Simulation summary

Calculations on the reaction HfCl4 → HfCl3* + Cl* at a full inhibitor layer of pivalic acid (bound by tBuCOOH + OH* → C5H9O2* + H2O; 3.3 per nm²), less one molecule per cell, on amorphous HfO2 film surface with an areal OH density of 6.7/nm² (slab cell with a surface area of 1.19 nm²) with ωB97M-V//r2SCAN+rVV10 (remark: not checked against measurements; in the adsorbed product the ligand only bridges to the surface; one patch of a glass that a learned potential made) yield an E(adsorbed products) − E(separated reactants) of -2.29 eV.